Sr3EuRhO6 [R-3c] by r²SCAN => bulk modulus 115 GPa
LaPd2Ga [Pna21] by r²SCAN => shear modulus of elasticity 27 GPa, Young's modulus 74 GPa
SmGd3Al4O12 [Pm] by r²SCAN (remark: 4f moments left out; the magnetic order is undecided) => net magnetic moment μ 0.35 Bohr magnetons per atom
CuZr24W7N48 [Cm] by r²SCAN => ρ_calc 7.04 g/cm^3, cohesion energy 6.64 eV per atom, electronic density of states at the Fermi level N(E_F) 0.18 per eV per atom